Simulation summary

[r²SCAN] SnFr2Cl4 (space group No. 139): hole mass (harmonic mean over directions) = 0.229 m_e
[PBEsol+DMFT] Cu3Rh (space group No. 47): largest lasting moment of a d shell in the paramagnet = 0.217 μB, largest instantaneous moment of a d shell = 1.167 μB, mass enhancement of the quasiparticles = 1.230
[r²SCAN] In3Pd2 (space group No. 164), biaxial ε_∥ = -1.6%, (0001) plane (remark: doubtful: the k-mesh, or the interpolation on it, may be too coarse): energy relative to the unstrained cell = 5.504 meV/atom, mean in-plane stress, positive in tension = -3.018 GPa
[HSE06] InGa5Sb6 (space group P31m): computed band gap = 0.52 eV
[r2SCAN+SOC] TaTi2Ge6 (space group No. 21): computed band gap = 0.00 eV
[BLYP] Nb2TiSi2 (space group No. 127): computed band gap = 0.00 eV
[optB88-vdW] Al2RhRu2Ta (space group No. 99): volume = 14.5 Å³ per atom
[GW (G₀W₀@r2SCAN)] AlNaAsH (space group No. 186): computed band gap = 3.24 eV
[DD-RSH-CAM] AlGaBAs3 (space group No. 20): computed band gap = 1.67 eV
[r²SCAN] Sr2LiAsO (space group No. 123): volume = 21.2 Å³ per atom
[PBEsol] NiCo2Ge2 (space group No. 160): density of states within about 0.2 eV of the Fermi level = 0.500 states/eV per atom, shear modulus (Hill average) = 57.46 GPa, Young's modulus (Hill average) = 156.3 GPa, elastic constant C11 = 348.5 GPa, elastic constant C12 = 169.7 GPa, elastic constant C13 = 112.9 GPa
[LDA] BiSnHgSb (space group No. 24): density of states within about 0.2 eV of the Fermi level = 0.093 states/eV per atom